crystal  symmetry  case  method  remark  result
VTa3Hf2C4  C2, No. 5  -  HISS+SOC  -  calculated band gap 0.0 eV
AuBiOTe  Cmme  -  vdW-DF3-opt1  doubtful: the gap is so narrow that the bands may be crossed or inverted  calculated band gap 0.0 eV
LaGe2TaO8  I-4m2, No. 119  -  PBEsol  -  elastic constant C33 413.2 GPa; elastic constant C44 54.34 GPa; Poisson's ratio (Hill average) 0.338; longitudinal speed of sound in a polycrystal 6.417 km/s; transverse speed of sound in a polycrystal 3.172 km/s; elastic Debye temperature 455.4 K
AgCuIn2Se2Te2  C2  -  optPBE-vdW  -  volume 31 Å³/atom
CaBa2B2Se5S  P1, No. 1  -  PBEsol  -  energy of formation -1.2 eV/atom
GaLiSeS  I212121, No. 24  -  WC  -  energy of formation -1.0 eV/atom
GaInPAs  Pmm2, No. 25  -  PET-OMAD-S (machine-learned potential)  -  volume 24 Å³/atom
Al3PdZr3Si2  P-62m, No. 189  -  optB86b-vdW  -  energy of formation -0.7 eV/atom
PbGe  C2/m, No. 12  P = 2 GPa  PET-MAD-S 1.6 (machine-learned potential)  -  lowest optical phonon at the zone centre (negative if imaginary) 23.15 cm⁻¹
ZnPd4La  Cmmm, No. 65  -3% equibiaxial strain in (100)  AM05  -  density of states within about 0.2 eV of the Fermi level 0.366 states/eV per atom
Co2W  Cmcm, No. 63  -  MACE-MPA-0 (machine-learned potential)  -  volume 12 Å³/atom
Al2Ga3AsSb4  R3m, No. 160  uniaxial strain ∥ [0001]: -0.8%  LDA  -  density of states within about 0.2 eV of the Fermi level 0.045 states/eV per atom